DFT results

an interstitial O2 molecule in amorphous Ga-Zn oxide (Ga:Zn = 5:1), at a site beside a void where it rests at charge 0 as a triplet O2 molecule, with O bonded to Zn at 2.46 Å, and O bonded to no metal by HSE (remark: a learned potential made the glass; not checked against measurements, and a related check on crystals missed; one site in one model) => (0/-2) transition level below the conduction band 1.08 eV, (0/-1) acceptor level below the conduction band 1.14 eV, (-1/-2) double acceptor level below the conduction band 1.02 eV